* BaHgBi (P63/mmc), at a pressure of 1 GPa: WC DOS within ~0.2 eV of EF 0.488 states/eV per atom
* NiAg2Al3 (P4/mmm), ε_biax = +1.5% in the (001) plane, all other strains zero: WC DOS within ~0.2 eV of EF 0.307 states/eV per atom
* La3Sc (Imm2): r²SCAN (remark: doubtful: the average over energy may be far from the value at the Fermi level itself, and can even change the other way) DOS within ~0.2 eV of EF 1.639 states/eV per atom
* FeCo3 (Pmm2): GGA-PBEsol DOS within ~0.2 eV of EF 1.128 states/eV per atom, Fermi-surface average of vF 2.123 10⁵ m/s, spin polarization near the Fermi level -64.80 %, highest spin moment of any atom 2.454 μ_B
* half-Heusler NbCoSb, under biaxial strain of +2.4% in the (001) plane: r²SCAN (remark: doubtful: the average over energy may be far from the value at the Fermi level itself, and can even change the other way) DOS within ~0.2 eV of EF 1.461 states/eV per atom
* ZrCoH3 (Cmcm), spins ferromagnetic: GGA-PBEsol DOS within ~0.2 eV of EF 0.465 states/eV per atom, spin polarization near the Fermi level 4.23 %, highest spin moment of any atom 0.267 μ_B
* C15 TaV2: r²SCAN (remark: doubtful: the average over energy may be far from the value at the Fermi level itself, and can even change the other way) DOS within ~0.2 eV of EF 1.322 states/eV per atom
* TiPBr, nanosheet, -3% in-plane uniaxial strain perpendicular to the shortest lattice vector: optB88-vdW DOS within ~0.2 eV of EF 0.182 states/eV per atom
* GeSi3C3Sn (P3m1): r²SCAN DOS within ~0.2 eV of EF 0.143 states/eV per atom
* FeNbAs2Cl2 (P-6m2), under biaxial strain of +2% in the (0001) plane: LDA DOS within ~0.2 eV of EF 0.597 states/eV per atom, spin polarization near the Fermi level 20.96 %, highest spin moment of any atom 0.445 μ_B
* SnMoSe4 (P2/m): LDA DOS within ~0.2 eV of EF 0.557 states/eV per atom
* IrPtO4 (P-3m1), under biaxial strain of +1.6% in the (0001) plane: PBE+D3(BJ) DOS within ~0.2 eV of EF 0.467 states/eV per atom, direction-averaged in-plane stress σip (positive for tension) 6.713 GPa
* Na2Ti2Sb2O (I4/mmm), +2.4% biaxial strain in the (001) plane: MS2 DOS within ~0.2 eV of EF 0.321 states/eV per atom, spin polarization near the Fermi level 48.41 %, highest spin moment of any atom 0.704 μ_B
* NbTi3C4 (Pmmm), under biaxial strain of +2.4% in the (001) plane: r²SCAN+rVV10 (remark: doubtful: the k-mesh, or the interpolation on it, may be too coarse) DOS within ~0.2 eV of EF 0.234 states/eV per atom
* Re3Co5 (Pmm2): GGA-PBEsol DOS within ~0.2 eV of EF 0.996 states/eV per atom, spin polarization near the Fermi level -22.29 %, highest spin moment of any atom 1.328 μ_B
* Ni (Fm-3m): LDA DOS within ~0.2 eV of EF 1.715 states/eV per atom, Fermi-surface average of vF 2.786 10⁵ m/s, spin polarization near the Fermi level -78.07 %, highest spin moment of any atom 0.597 μ_B, polycrystalline shear modulus in the Voigt-Reuss-Hill approximation 118.8 GPa, polycrystalline Young's modulus (Hill) 310.1 GPa; vs observed: ordered moment 0.6 μB (fcc, for Ni, 0 K, neutron diffraction), shear modulus 80 GPa, Young's modulus 210 GPa (fcc)